Task: estimate the PET-MAD, harmonic, on a structure that the potential relaxed and DFT didn't result for orthorhombic MgPtAl2 [Cmcm, orthorhombic] (element: Pt).
Answer: rms displacement of Pt along one axis at 298 K from a machine-learned potential 0.085 angstrom